According to r2SCAN, MgZn$_2$Ga$_3$ (Cmmm) has an electronic density of states near the Fermi level (within about 0.2 eV) of 0.324 states/eV per atom.
According to PBEsol, TaMoSi (Ima2) has a bulk modulus K of 240 GPa.
At the HSE06 level, CaAg$_2$Se$_2$ (I4/mmm) shows a calculated band gap E$_g$ of 1.02 eV.
According to RS-DDH, Mg2NBr (R3m) has a calculated band gap E$_g$ of 3.17 eV.
According to HSE06, Mg7ZnSn4 (P-43m) has a calculated band gap E$_g$ of 0.00 eV.
According to HISS+SOC, Ba3Ga2WO9 (P-3m1) (on the lattice of Ba3In2WO9) has a calculated band gap E$_g$ of 4.60 eV.
According to PBEsol, Ga$_2$Te$_5$ (I4/m) (+2.4% uniaxial strain along [001], other dimensions held) (remark: doubtful) has a total (electronic + ionic) dielectric constant of 25.0.
According to r2SCAN, GaAlPBi (Pmm2) (remark: without LO-TO splitting) has a highest phonon wavenumber at q = 0 (without LO–TO splitting) of 383 cm-1.
According to r2SCAN, BaSrZn (F$\bar{4}$3m) has a density ρ of 3.769 g/cm^3, a mean nearest-neighbour (NN) spacing of 3.463 Å, a lattice parameter along the a axis of 7.998 Å and a ⟨d⟩ from the Zn site to its 8 NNs of 3.463 Å.
At the r2SCAN level, V$_2$AlZn$_5$ (C222) shows an atomic volume of 14.6 Å³ per atom.
According to N12, RbCaH$_2$F (P4/mmm) (-0.8% uniaxial strain along [100]) (remark: without LO-TO splitting) has a highest phonon wavenumber at q = 0 (without LO–TO splitting) of 1136 cm-1.
At the r2SCAN level, CaPtPb$_2$O$_6$ (Cmmm) (at 7.5 GPa) shows an atomic volume of 13.4 Å³ per atom.
According to HSE06, TiSi$_4$C$_5$ (Imm2) has a calculated direct band gap of 2.049 eV.
According to r2SCAN+SOC, Ca$_3$Cd$_2$As$_4$ (C2/m) has a calculated band gap E$_g$ of 0.00 eV.
At the PET-OMat-S (machine-learned potential) level, Mo2PtCo (Pmm2) (remark: without LO-TO splitting) shows a highest phonon wavenumber at q = 0 (without LO–TO splitting) of 213 cm-1.
According to MACE-MPA-0 (machine-learned potential), ZnCdO2 (P4/mmm) (+3.6% uniaxial strain along [001]) has a lowest zone-centre optic mode frequency (negative when imaginary) of -173.6 cm-1.
According to MACE-MPA-0 (machine-learned potential), Ta2Ru6Al3Zn (I4mm) has a bulk modulus K of 208 GPa.
According to PET-OMAD-S (machine-learned potential), Li$_3$HF$_2$ (C2/c) has an atomic volume of 8.0 Å³ per atom.
According to HSE06, B$_3$PAsSb (P3m1) has a calculated band gap E$_g$ of 1.10 eV.
According to LDA (VWN), BaLaPt$_4$ (F$\bar{4}$3m) has an electronic density of states near the Fermi level (within about 0.2 eV) of 0.691 states/eV per atom.
At the ωB97X level, LiBaInSb$_2$ (I$\bar{4}$m2) (remark: doubtful: the run may have ended in a false, metastable or unconverged electronic or spin state) shows a calculated band gap E$_g$ of 3.72 eV.
At the r2SCAN level, Cd$_5$ZnTe$_6$ (P3m1) (remark: without LO-TO splitting) shows a highest phonon wavenumber at q = 0 (without LO–TO splitting) of 182 cm-1.
According to WC, Hg2CuTi-type Ti$_2$CoGa has a net spin moment of 0.50 Bohr magnetons per atom.
At the r2SCAN level, BaSr$_2$CaSeS$_3$ (Pm) shows a formation energy from the elements of -2.39 eV atom⁻¹.
At the PBEsol level, AgSn$_2$Sb (R3m) shows a mean ρ$_0$ × λ over crystal directions of 10.64 10⁻¹⁶ Ω m², a basal-plane ρλ of 15.27 10⁻¹⁶ Ω m², a ρλ figure of merit for c-axis transport of 6.630 10⁻¹⁶ Ω m², a polycrystalline Poisson's ratio ν (Hill average) of 0.411, a polycrystalline longitudinal sound velocity of 3.162 km s⁻¹ and a transverse acoustic velocity v$_T$ in polycrystalline form of 1.232 km s⁻¹.
At the r2SCAN level, Al2WO6 (P-31m) (-3.6% biaxial strain in the (0001) plane) shows a total (electronic + ionic) dielectric constant of 20.3.
According to PBEsol, VGa (Cmcm) has an electronic density of states near the Fermi level (within about 0.2 eV) of 0.588 states/eV per atom and a mean Fermi speed of 2.895 10⁵ m/s.
According to r2SCAN+rVV10, NiAuPb$_2$ (P$\bar{3}$m1) has an electronic density of states near the Fermi level (within about 0.2 eV) of 0.556 states/eV per atom and a mean Fermi speed of 6.935 10⁵ m/s.
According to r2SCAN, ordered Si$_{0.25}$Ge$_{0.75}$ (R3m) (+3% biaxial strain in the (0001) plane) (remark: doubtful: the gap is so narrow that the bands may be crossed or inverted) has a calculated band gap E$_g$ of 0.07 eV.
At the DD-RSH-CAM level, SrTiF6 (R-3m) shows a calculated direct band gap of 10.75 eV.
At the MS1 level, Ti$_3$GeO$_8$ (Pmmm) shows an atomic volume of 10.3 Å³ per atom.
At the PBEsol level, Ti3NbZn2 (P4/mmm) shows an electronic density of states near the Fermi level (within about 0.2 eV) of 1.042 states/eV per atom, a G$_{Hill}$ of 38.47 GPa, an E$_{VRH}$ of 104.7 GPa, an elastic constant C$_{11}$ of 151.1 GPa, an elastic constant C$_{12}$ of 132.6 GPa and an elastic constant C$_{13}$ of 105.3 GPa.